{"compound": "Pb3STe2", "space_group": "P3m1", "method": "r²SCAN", "remark": "doubtful: it includes the strain energy of another functional's geometry", "formation energy per atom [eV atom⁻¹]": -0.39}
{"compound": "ordered Sn0.5Ge1.5C5", "space_group": "#160", "method": "PET-MAD-S 1.6 (machine-learned potential)", "formation energy per atom [eV atom⁻¹]": 0.83}